First-principles data

compound; space group; case; theory; remark; result
Hf₆NiGa₂; P6̄2m; -; PET-OMat-S (machine-learned potential); -; formation energy -0.4 eV per atom
PdSnSe₂; R3̄m; (112̄0)-oriented surface, 7.9 Å film; SCAN+rVV10; doubtful: it includes the strain energy of another functional's geometry; surface energy 0.6 J/m²
Zr3TiN4; P-1; neutral Zr-on-Ti antisite, 32-atom cell, from the pure elements; BEEF-vdW; doubtful: it includes the strain energy of another functional's geometry; formation energy -0.1 eV
Cu4MoSO10; Cm; -; PBEsol; -; "density of states within about 0.4 eV of the Fermi level 0.415 states/eV per atom; energy of mixing from Cu2MoO5 and Cu2SO5 in the C2/m structure 8.113 meV/atom"
TiNb₃C₂As₂; P3m1; Zr_Ti defect, 1 in 4; r²SCAN; -; density of states within about 0.4 eV of the Fermi level 0.295 states/eV per atom
Ca₂SnO₄; Pbam; As_O defect (4-fold site), 1 in 16; AM05; -; calculated gap between filled and empty levels 0.032 eV
AgGaO₂; Pna2₁; (010)-oriented surface, 3.5 Å film; PBEsol; -; surface energy 0.9 J/m²
Ta4N5; I4/m; -; rMS-RPBEl; -; density of states within about 0.4 eV of the Fermi level 0.193 states/eV per atom
YRhBi₂; P4/nmm; (100)-oriented surface, 6.8 Å film; r2SCAN+SOC; -; work function 4.0 eV
Ti₂ZrMoSe₈; C2/m; -; r2SCAN+rVV10; -; "density of states within about 0.4 eV of the Fermi level 0.310 states/eV per atom; largest spin moment on one atom 1.581 μB"
Nb₂CrIr₉; P4/mmm; -; r²SCAN; -; "lattice constant a 3.874 Å; lattice constant c 11.60 Å"
Ca₂FeSbO₆; P2₁/c; Mn_Fe defect, 1 in 4; r2SCAN+rVV10; not the ground state; "net spin moment of the cell 19 μB; largest spin moment on one atom 4.065 μB"
Ni2Ga2Al; P-3m1; -; PBEsol; -; formation energy -0.5 eV per atom
CuHgInTe₃; Cm; Teᵢ[0] defect, 36-atom cell; r²SCAN; -; largest shift of a host atom 1.925 Å
Ta2PdAl3; P63/mmc; neutral Al vacancy, 36-atom cell; r²SCAN; -; density of states within about 0.4 eV of the Fermi level 0.493 states/eV per atom
MgYbGa4; P-6m2; -; SevenNet-0 (machine-learned potential); -; "elastic constant C44 16.57 GPa; Poisson's ratio (Hill average) 0.382; longitudinal speed of sound in a polycrystal 3.150 km/s; transverse speed of sound in a polycrystal 1.378 km/s; elastic Debye temperature 171.4 K"
Nb₂Ni₃Si Laves phase; -; (101̄0)-oriented surface, 4.2 Å film; PET-OMat-S (machine-learned potential); -; surface energy 2.3 J/m²
Ti4AlN3; P63/mmc; Ca substituting for Ti (3-fold site), 3.12% Ca; PBEsol; doubtful: the moment doesn't fit the electron count, so bands are partly filled on this k-mesh; calculated gap between filled and empty levels 0.000 eV
Mg₂₅Sn₂Te₂₇; R3m; far pair; LDA; -; "calculated widest gap near the Fermi level 1.117 eV; calculated gap between filled and empty levels 1.117 eV"
LiCeSn2; Cmcm; (001) surface, 9.0 Å film; PBEsol; -; calculated band gap 0.0 eV
TiAlN2; I-42d; Ga substituting for Al, 1 in 8; LDA; -; substitution energy 2.1 eV
PdTa2Te6; C2/m; neutral Pd-on-Te antisite (site 3 of 3), 27-atom cell; optB88-vdW; -; density of states within about 0.4 eV of the Fermi level 0.350 states/eV per atom
MgZrNi; P6̄2m; -; r²SCAN; -; formation energy -0.2 eV per atom
tetragonal PbTiO3; P4mm; Au substituting for Ti, 1 in 8; DD-RSH-CAM; -; "calculated widest gap near the Fermi level 2.402 eV; calculated gap between filled and empty levels 2.402 eV; net spin moment of the cell 1 μB; largest spin moment on one atom 0.795 μB"